Simulation summary

| crystal | case | method | remark | result |
|---|---|---|---|---|
| InGaZnO4 (amorphous, quench rate = 3 K/ps) | hydroxyl's O at interstitial H (charge -1; with two electrons trapped on metals) | LAK on r2SCAN geometries | such values missed their lab check; a learned potential made the glass; some sites may ionize in a larger cell; some sites aren't minima in HSE06; most sites include a lasting rearrangement of the glass; most sites are probably less stable than at charge +1 | size of the quadrupole coupling C_Q of ¹⁷O (mean over the 4 sites where it's bonded to 1 In and 1 Zn) 6.05 MHz |
| Ga-Zn-O in the amorphous phase (Ga:Zn at. ratio 5:1) | O atom (of those within 4 Å) whose 1s level changes most at an O vacancy (charge 0) | HSE06 on r2SCAN geometries | such values missed their lab check; a learned potential made the glass; some sites include a lasting rearrangement of the glass | size of the quadrupole coupling C_Q of ¹⁷O (mean over the 7 sites where it's bonded to 3 Ga) 5.12 MHz; size of the quadrupole coupling C_Q of ¹⁷O (mean over the 3 sites where it's bonded to 3 Ga and 1 Zn) 2.18 MHz |
| In-Zn-O in the amorphous phase (In:Zn at. ratio 1:3) | hydroxyl's O at interstitial H (charge -1; with two electrons trapped on metals) | HSE06 on r2SCAN geometries | such values missed their lab check; a learned potential made the glass; most sites may ionize in a larger cell; most sites include a lasting rearrangement of the glass; most sites are probably less stable than at charge +1 | size of the quadrupole coupling C_Q of ¹⁷O (mean over the 7 sites where it's bonded to 3 Zn) 5.16 MHz |
| amorphous In-Ga-Zn-O (In:Ga:Zn = 1:3:2) | O atom (of those within 4 Å) whose 1s level changes most at an O vacancy (charge +2) | LAK on r2SCAN geometries | such values missed their lab check; a learned potential made the glass; some sites include a lasting rearrangement of the glass | size of the quadrupole coupling C_Q of ¹⁷O (mean over the 5 sites where it's bonded to 1 In and 2 Ga) 5.54 MHz; size of the quadrupole coupling C_Q of ¹⁷O (mean over the 6 sites where it's bonded to 1 In, 2 Ga and 1 Zn) 2.55 MHz; size of the quadrupole coupling C_Q of ¹⁷O (mean over the 3 sites where it's bonded to 1 In, 1 Ga and 1 Zn) 5.17 MHz; size of the quadrupole coupling C_Q of ¹⁷O (mean over the 3 sites where it's bonded to 1 In, 1 Ga and 2 Zn) 2.91 MHz |